SrZr5O11 (P21/c) | r2SCANh | calculated energy gap: 5.79 eV
Na2LiAu4 (R-3m) | r2SCAN meta-GGA | crystallographic density Dx: 9.91 g/cc | decomposition energy ΔEd (compound minus competing phases): 88 meV/atom | cohesive energy Ec: 2.83 eV atom⁻¹ | D(EF): 0.13 per eV per atom
Zr4SiN2 (Cmcm) | phonons alone in r2SCAN, at 300 K | electron mean free path λ at 300 K (r2SCAN, with any SOC correction): 3.6 nm | phonon-limited electrical resistivity at 300 K (r2SCAN, including any spin-orbit correction): 67.60 micro-ohm cm
Pt3Bi2S2 (I213) | HSE06 with spin-orbit coupling | bandgap calculated using HSE06 with SOC: 0.00 eV | HSE06 topological band gap: 0.00 eV
Co4Be3B (P4/mmm), (100) surface | DFT (PBEsol) | surface energy σ: 3.09 J/m^2
ZrSnSe4 (Imm2) | HSE06 hybrid DFT | calculated energy gap: 0.89 eV
CaPb2O2Cl2 (C2/m) | optB86b-vdW | magnetization M: 0.00 μB/atom
Cd2MnTe3 (P3m1) | r2SCAN, at 300 K with vibrations | phonon-corrected volume V at 300 K from the r2SCAN meta-GGA: 34.17 Å^3/atom